DFT results

PBE+U run on Tm2Mn3Sb3O14 (space group C2/m, no. 12) finished: energy of formation = -2.48 eV/atom